Simulation summary

Calculations on Co2InGe2 (No. 12) with hybrid DFT (HSE06) yield a calculated electronic band gap of 0.00 eV.